Calculated properties

Compound & Space group & Case & Functional & Remark & Result \\
\hline
c-Si & - & substitutional In atom adjacent to a Si self-interstitial, in the q = +1 charge state & r2SCAN & such values missed their lab check; one k-point can split like atoms by about 0.3 eV; the frozen core may make Si's shifts 10 to 20% too large & average change in silicon 2p binding energy from its perfect-crystal value for 3 atoms 4.6 Å from the defect center (initial-state approximation) 0.27 eV \\
beta-Si3N4 & P63/m & Sb on N's site, charge +2, on the N site with 3 Si at 1.73 Å & r2SCAN & such values missed their lab check; the frozen core may make Si's shifts 10 to 20% too large & average change in silicon 2p binding energy from its perfect-crystal value for 3 atoms 2.4 Å from the defect center (initial-state approximation) 0.99 eV; average change in silicon 2p binding energy from its perfect-crystal value for 3 atoms 3.2 Å from the defect center (initial-state approximation) 1.45 eV; average change in silicon 2p binding energy from its perfect-crystal value for 3 atoms 3.6 Å from the defect center (initial-state approximation) 1.22 eV \\
quartz (SiO₂) & P3₂21 & As replacing Si adjacent to C replacing O, in the q = -1 charge state & r2SCAN & such values missed their lab check; the frozen core may make Si's shifts 10 to 20% too large & defect-induced change in the 2p binding energy of one silicon atom 2.3 Å from the center of the defect (initial-state model, relative to the perfect crystal) -1.85 eV; defect-induced change in the 2p binding energy of one silicon atom 3.3 Å from the center of the defect (initial-state model, relative to the perfect crystal) -0.90 eV; defect-induced change in the 2p binding energy of one silicon atom 3.4 Å from the center of the defect (initial-state model, relative to the perfect crystal) -1.29 eV; defect-induced change in the 2p binding energy of one silicon atom 3.6 Å from the center of the defect (initial-state model, relative to the perfect crystal) -1.23 eV \\
4H-SiC & - & B replacing Si adjacent to an interstitial F atom, polytype 4H, defect charge 0, Si position with 4-fold C coordination at 1.89-1.90 Å & r2SCAN & such values missed their lab check & defect-induced change in the 2p binding energy of one silicon atom 3.4 Å from the center of the defect (initial-state model, relative to the perfect crystal) -0.12 eV \\
Si₂N₂O & Cmc2₁ & F replacing O adjacent to P replacing Si, in the q = 0 charge state & r2SCAN & such values missed their lab check; the frozen core may make Si's shifts 10 to 20% too large & defect-induced change in the 2p binding energy of one silicon atom 2.8 Å from the center of the defect (initial-state model, relative to the perfect crystal) 0.12 eV; defect-induced change in the 2p binding energy of one silicon atom 2.9 Å from the center of the defect (initial-state model, relative to the perfect crystal) 0.08 eV; defect-induced change in the 2p binding energy of one silicon atom 3.0 Å from the center of the defect (initial-state model, relative to the perfect crystal) -0.02 eV; initial-state Si 2p ΔBE referenced to the defect-free host (1 atom, distance to defect center 3.1 Å, algebraic minimum over 2 nonequivalent sites at that distance) -0.19 eV; Si 2p BE(defective) − BE(pristine), initial state only, single atom, higher-valued of 2 kinds of site at 3.1 Å from the defect centre 0.07 eV; defect-induced change in the 2p binding energy of one silicon atom 3.2 Å from the center of the defect (initial-state model, relative to the perfect crystal) -0.13 eV \\
zincblende Si₀.₅Ge₀.₅ & F4̄3m & Ga replacing Si, ordered alloy phase, net charge -1 & r2SCAN & such values missed their lab check; one k-point can split like atoms by about 0.3 eV; the frozen core may make Si's shifts 10 to 20% too large & average change in silicon 2p binding energy from its perfect-crystal value for 11 atoms 3.9 Å from the defect center (initial-state approximation) -0.30 eV \\